{"formula": "Sc2CdS4 thiospinel", "case": "gap: HSE06, wavelength: 589, thickness: 500", "xc": "r2SCAN with independent particles and HSE06's gap, where absorption reaches 1 per μm", "photon energy at which the absorption coefficient reaches 1 μm⁻¹ [eV]": 2.16}